{"formula": "Cr7Al2", "sg": "P-3m1", "xc": "PBEsol+DMFT", "maximum long-time d-shell magnetic moment in the paramagnetic phase [Bohr magnetons]": 0.389, "largest unscreened (instantaneous) d-shell local moment [Bohr magnetons]": 2.049, "quasiparticle mass enhancement": 1.318}
{"formula": "BaCoNiP2", "sg": "I-4m2", "xc": "PBEsol+DMFT", "maximum long-time d-shell magnetic moment in the paramagnetic phase [Bohr magnetons]": 0.305, "largest unscreened (instantaneous) d-shell local moment [Bohr magnetons]": 1.437, "quasiparticle mass enhancement": 1.318}
{"formula": "Ta2WRu", "sg": "F-43m", "xc": "PBEsol+DMFT", "maximum long-time d-shell magnetic moment in the paramagnetic phase [Bohr magnetons]": 0.105, "largest unscreened (instantaneous) d-shell local moment [Bohr magnetons]": 1.543, "quasiparticle mass enhancement": 1.064}
{"formula": "TiAgSn", "sg": "F-43m", "case": "in the unit cell of ScAgSn", "xc": "PBEsol+DMFT", "maximum long-time d-shell magnetic moment in the paramagnetic phase [Bohr magnetons]": 0.777, "largest unscreened (instantaneous) d-shell local moment [Bohr magnetons]": 1.821, "quasiparticle mass enhancement": 1.622}
{"formula": "Hf4CoP", "sg": "I422", "xc": "PBEsol+DMFT", "maximum long-time d-shell magnetic moment in the paramagnetic phase [Bohr magnetons]": 0.180, "largest unscreened (instantaneous) d-shell local moment [Bohr magnetons]": 1.446, "quasiparticle mass enhancement": 1.081}
{"formula": "CoNi2Cu3Zn3Al3", "sg": "Cmm2", "xc": "PBEsol+DMFT", "maximum long-time d-shell magnetic moment in the paramagnetic phase [Bohr magnetons]": 0.365, "largest unscreened (instantaneous) d-shell local moment [Bohr magnetons]": 1.335, "quasiparticle mass enhancement": 1.325}
{"formula": "MoWTi2Si4", "sg": "Pmm2", "xc": "PBEsol+DMFT", "maximum long-time d-shell magnetic moment in the paramagnetic phase [Bohr magnetons]": 0.116, "largest unscreened (instantaneous) d-shell local moment [Bohr magnetons]": 1.730, "quasiparticle mass enhancement": 1.108}
{"formula": "Ta2NbV2N5", "sg": "P3m1", "xc": "PBEsol+DMFT", "maximum long-time d-shell magnetic moment in the paramagnetic phase [Bohr magnetons]": 0.050, "largest unscreened (instantaneous) d-shell local moment [Bohr magnetons]": 1.684, "quasiparticle mass enhancement": 1.140}
{"formula": "LuMo2Si2", "sg": "I4/mmm", "xc": "PBEsol+DMFT", "maximum long-time d-shell magnetic moment in the paramagnetic phase [Bohr magnetons]": 0.197, "largest unscreened (instantaneous) d-shell local moment [Bohr magnetons]": 1.737, "quasiparticle mass enhancement": 1.128}
{"formula": "TiIrNiZn", "sg": "I-4m2", "xc": "PBEsol+DMFT", "maximum long-time d-shell magnetic moment in the paramagnetic phase [Bohr magnetons]": 0.101, "largest unscreened (instantaneous) d-shell local moment [Bohr magnetons]": 1.590, "quasiparticle mass enhancement": 1.160}
{"formula": "Z-phase TaCrN", "sg": "P4/nmm", "xc": "PBEsol+DMFT", "maximum long-time d-shell magnetic moment in the paramagnetic phase [Bohr magnetons]": 0.017, "largest unscreened (instantaneous) d-shell local moment [Bohr magnetons]": 1.873, "quasiparticle mass enhancement": 1.196}
{"formula": "V2In", "sg": "I4/mmm", "xc": "PBEsol+DMFT", "maximum long-time d-shell magnetic moment in the paramagnetic phase [Bohr magnetons]": 0.275, "largest unscreened (instantaneous) d-shell local moment [Bohr magnetons]": 1.941, "quasiparticle mass enhancement": 1.377}
{"formula": "NiFe2ZnN", "sg": "P4/mmm", "xc": "PBEsol+DMFT", "maximum long-time d-shell magnetic moment in the paramagnetic phase [Bohr magnetons]": 1.682, "largest unscreened (instantaneous) d-shell local moment [Bohr magnetons]": 2.258, "quasiparticle mass enhancement": 4.033}
{"formula": "Mn2CoGa", "sg": "F-43m", "case": "+3.6% (001) biaxial strain", "xc": "PBEsol+DMFT", "maximum long-time d-shell magnetic moment in the paramagnetic phase [Bohr magnetons]": 3.298, "largest unscreened (instantaneous) d-shell local moment [Bohr magnetons]": 3.517}
{"formula": "Sr2MoWO6", "sg": "P-1", "xc": "PBEsol+DMFT", "maximum long-time d-shell magnetic moment in the paramagnetic phase [Bohr magnetons]": 1.111, "largest unscreened (instantaneous) d-shell local moment [Bohr magnetons]": 1.979, "quasiparticle mass enhancement": 2.197}
{"formula": "zinc blende CoN", "case": "-4.5% axial strain along [110] at fixed cross-section", "xc": "PBEsol+DMFT", "maximum long-time d-shell magnetic moment in the paramagnetic phase [Bohr magnetons]": 0.238, "largest unscreened (instantaneous) d-shell local moment [Bohr magnetons]": 1.608, "quasiparticle mass enhancement": 1.401}
{"formula": "CoAuAgIn2", "sg": "P3m1", "xc": "PBEsol+DMFT", "maximum long-time d-shell magnetic moment in the paramagnetic phase [Bohr magnetons]": 0.861, "largest unscreened (instantaneous) d-shell local moment [Bohr magnetons]": 1.581, "quasiparticle mass enhancement": 2.058}
{"formula": "NiAl2", "sg": "Cmmm", "xc": "PBEsol+DMFT", "maximum long-time d-shell magnetic moment in the paramagnetic phase [Bohr magnetons]": 0.043, "largest unscreened (instantaneous) d-shell local moment [Bohr magnetons]": 0.967, "quasiparticle mass enhancement": 1.111}
{"formula": "orthorhombic RuB2", "case": "strained +1.5% in shear between [001] and [100]", "xc": "PBEsol+DMFT", "maximum long-time d-shell magnetic moment in the paramagnetic phase [Bohr magnetons]": 0.048, "largest unscreened (instantaneous) d-shell local moment [Bohr magnetons]": 1.504, "quasiparticle mass enhancement": 1.075}
{"formula": "Ca2Co3Cu", "sg": "R-3m", "xc": "PBEsol+DMFT", "maximum long-time d-shell magnetic moment in the paramagnetic phase [Bohr magnetons]": 0.843, "largest unscreened (instantaneous) d-shell local moment [Bohr magnetons]": 1.551, "quasiparticle mass enhancement": 2.958}
{"formula": "WNbSiN", "sg": "Pmm2", "xc": "PBEsol+DMFT", "maximum long-time d-shell magnetic moment in the paramagnetic phase [Bohr magnetons]": 0.093, "largest unscreened (instantaneous) d-shell local moment [Bohr magnetons]": 1.690, "quasiparticle mass enhancement": 1.064}
{"formula": "PdPtS2", "sg": "Pmmm", "xc": "PBEsol+DMFT", "maximum long-time d-shell magnetic moment in the paramagnetic phase [Bohr magnetons]": 0.000, "largest unscreened (instantaneous) d-shell local moment [Bohr magnetons]": 0.818, "quasiparticle mass enhancement": 1.024}
{"formula": "MgVN2", "sg": "R-3m", "xc": "PBEsol+DMFT", "maximum long-time d-shell magnetic moment in the paramagnetic phase [Bohr magnetons]": 0.356, "largest unscreened (instantaneous) d-shell local moment [Bohr magnetons]": 1.657, "quasiparticle mass enhancement": 1.427}
{"formula": "ZrTiCu", "sg": "P4/nmm", "xc": "PBEsol+DMFT", "maximum long-time d-shell magnetic moment in the paramagnetic phase [Bohr magnetons]": 0.059, "largest unscreened (instantaneous) d-shell local moment [Bohr magnetons]": 1.666, "quasiparticle mass enhancement": 1.067}